tellurium trioxide (R3̄c, #167), wavelength: 193, thickness: 2000, diameter: 80, bias: 5, gap: HSE06, bands: semilocal / a photodiode's simulation (drift-diffusion, with HSE06's gap and AMSET on r2SCAN's bands) / photodiode bandwidth: 4.38 GHz / quantum efficiency at 193 nm: 100 % / bandwidth-efficiency product: 4.38 GHz / saturation current density: 331.9 A/cm²
LiLa(CN₂)₂ (P2₁/m, #11) / a photodiode's simulation (drift-diffusion, with HSE06's gap and AMSET on r2SCAN's bands) / photodiode bandwidth: 0.71 GHz / bandwidth-efficiency product: 0.71 GHz / saturation current density: 51.19 A/cm² / quantum efficiency at 193 nm: 100 %
alpha-Bi₄(P₂Se₆)₃ / a photodiode's simulation (drift-diffusion, with HSE06's gap and AMSET on r2SCAN's bands) / photodiode bandwidth: 0.84 GHz / bandwidth-efficiency product: 0.64 GHz / saturation current density: 568.1 A/cm²
Ca₂ZrO₄ (Pbam, #55) / a photodiode's simulation (drift-diffusion, with HSE06's gap and AMSET on r2SCAN's bands) (remark: for evenly absorbed light, since the calculation absorbs none) / photodiode bandwidth: 0.56 GHz / saturation current density: 253.9 A/cm²
copper aluminum disulfide (R3̄m, #166), wavelength: 250, thickness: 2000, diameter: 50, bias: 3, gap: HSE06, bands: semilocal / a photodiode's simulation (drift-diffusion, with HSE06's gap and AMSET on r2SCAN's bands) / photodiode bandwidth: 8.85 GHz / quantum efficiency at 250 nm: 100 % / bandwidth-efficiency product: 8.85 GHz / saturation current density: 393.8 A/cm²
La₃Al₅O₁₂ garnet, wavelength: 165, thickness: 2000, diameter: 80, bias: 5, gap: HSE06, bands: semilocal / a photodiode's simulation (drift-diffusion, with HSE06's gap and AMSET on r2SCAN's bands) / photodiode bandwidth: 1.93 GHz / quantum efficiency at 165 nm: 100 % / bandwidth-efficiency product: 1.93 GHz / saturation current density: 205.2 A/cm²
K₄MgMo₃O₁₂ (P1̄, #2) / a photodiode's simulation (drift-diffusion, with HSE06's gap and AMSET on r2SCAN's bands) (remark: for evenly absorbed light, since the calculation absorbs none) / photodiode bandwidth: 0.0387 GHz / saturation current density: 14.4 A/cm²